rVV10 gives tetragonal Zr2Fe2RhPdAl2 [P-4m2, #115] (with the lattice vectors of Ti2Fe2RhPdAl2) a calculated band gap of 0.00 eV.